Computed values

- Ag2HgGeSe3Te in Cm: DFT-PBEsol E_f -0.14 eV per atom
- Au2Ga2Se3S in Cm: DFT-r2SCAN E_f -0.43 eV per atom
- orthorhombic Sb2S3: PBEsol+D3(BJ) (remark: doubtful: it includes the strain energy of another functional's geometry) E_f -0.36 eV per atom; vs expt.: formation enthalpy -151.4 kJ/mol (stibnite, 298.15 K)
- monoclinic AgTlSe2O8 in C2/m: MS2 (remark: doubtful: it includes the strain energy of another functional's geometry) E_f -0.64 eV per atom
- orthorhombic Ta6MoRh in Cmmm: r2SCAN-L E_f -0.17 eV per atom
- monoclinic ordered W0.75Mo0.25N in Pm: DFT-HSE06 (remark: doubtful: it includes the strain energy of another functional's geometry) E_f 0.04 eV per atom
- Hf4GaPb in I422: TM E_f -0.25 eV per atom
- orthorhombic HfVGe2 in Imm2: DFT-PBEsol E_f -0.17 eV per atom
- tetragonal KLiZnTe2 in I-4m2: DFT-HSE06 E_f -0.99 eV per atom
- tetragonal ordered MgIn0.5Ga0.5 in P4/mmm: RPA@r2SCAN E_f -0.10 eV per atom
- hexagonal RbIrTe2 in P63/mmc: vdW-DF3-opt2 E_f -0.46 eV per atom
- trigonal In6N2P3As in P3m1: BEEF-vdW E_f 0.06 eV per atom
- RuPt3 in Cmmm: vdW-DF2 E_f 0.08 eV per atom
- trigonal Ti3Ta3C4Si2 in P3m1: DFT (LDA) (remark: doubtful: it includes the strain energy of another functional's geometry) E_f -0.81 eV per atom
- orthorhombic Na4InI5 in Immm: vdW-DF3-opt1 E_f -1.38 eV per atom
- Hg4ZnS4Se in R3m: DFT (LDA) E_f -0.48 eV per atom